DFT results

DFT-r2SCAN run on Hf₂TiPd₄Sb₄ (Pm) finished: magnetic moment = 0.00 μB per atom
r2SCAN+rVV10 run on K₂Li₂USe₄ (C2/m) finished: magnetic moment = 0.22 μB per atom
DFT-r2SCAN run on dichromium trisulfide (P-3) finished: magnetic moment = 0.30 μB per atom
DFT-r2SCAN run on Zr3TaFe8 (R3m) finished: magnetic moment = 1.22 μB per atom
r2SCAN+U+rVV10 run on Rb₂AgFeBr₆ (Fm-3m) finished: magnetic moment = 0.00 μB per atom
r2SCAN+rVV10 run on KTc₂O₂F₉ (P2/c) finished: magnetic moment = 0.14 μB per atom
r2SCAN+U run on Pu₂Cl₃F (C2/m) finished: magnetic moment = 0.00 μB per atom
DFT-r2SCAN run on Ti2CrIr (Fm-3m) finished: magnetic moment = 0.21 μB per atom